First-principles data

| Crystal | Space group | System | Functional | Remark | Result |
|---|---|---|---|---|---|
| InTeS₂ | R-3m | (10-10) surface plane, slab thickness = 5.4 Å | PBEsol | - | mean nearest-neighbor separation 2.487 Å; film thickness (nucleus to nucleus) 5.343 Å; separation of the closest pair of atoms 2.349 Å |
| Ti₂WSi₂ | P4/mbm | - | r2SCAN+SOC | - | density of states within about 0.4 eV of the Fermi energy 0.410 states/eV per atom |
| Mg₄GaSn₃ | P4/mmm | neutral v_Sn (site 2 of 2), supercell of 32 atoms | HSE03 | doubtful | density of states within about 0.4 eV of the Fermi energy 0.382 states/eV per atom |
| CdHgS₂ | R3m | - | PET-OMAD-S (machine-learned potential) | - | atomic volume 25.0 Å3/atom |
| LaAg8Zn4 | C2/m | neutral Ag interstitial, 26-atom cell, from the pure elements | SevenNet-0 (machine-learned potential) | - | E_form 1.59 eV |
| Ti₅Mn₄Co | P4/mmm | neutral v_Co, 40-atom supercell, elemental reference states | PBEsol | - | E_form 2.20 eV |
| Zr₃TaN₂ | Cmcm | neutral v_N (next to 1 Ta and 5 Zr), 24-atom supercell, elemental reference states | r2SCAN+D3(BJ) | - | E_form 4.34 eV |
| In₂SeS | P3m1 | Te_Se (site 2 of 3), 1/9 substitution | PET-OMat-S (machine-learned potential) | doubtful: it includes the strain energy of another functional's geometry | energy of substitution 0.48 eV |
| Y₆RhZn | C2/m | Al_Zn, 1/4 substitution | PBEsol | - | density of states within about 0.4 eV of the Fermi energy 1.231 states/eV per atom |
| Ba₂CaLaTe₄ | P2/m | - | HSE12s | - | Debye temperature from elastic constants 202.1 K |
| Hf₅Co₂Au | I4/mcm | - | vdW-DF-cx | - | density of states within about 0.4 eV of the Fermi energy 1.012 states/eV per atom |
| Nb₂W₆Mo₃ | C2/m | - | PBEsol | - | density of states within about 0.4 eV of the Fermi energy 0.496 states/eV per atom |
| SrCo₅P₂ | Immm | - | optB86b-vdW | - | density of states within about 0.4 eV of the Fermi energy 1.189 states/eV per atom |
| SnZnHg₂S₄ | P-42m | - | PET-OMat-S (machine-learned potential) | - | highest Γ-point phonon frequency of the simulation cell 267.4 1/cm |
| Y₃ScO₆ | Cmc2₁ | neutral v_Sc, 40-atom supercell, elemental reference states | MACE-MPA-0 (machine-learned potential) | - | E_form 9.99 eV |
| Ga₅NP₃As | R3m | (11-20) surface plane, slab thickness = 5.6 Å | r2SCAN+D3(BJ) | - | specific surface energy 0.91 J m⁻² |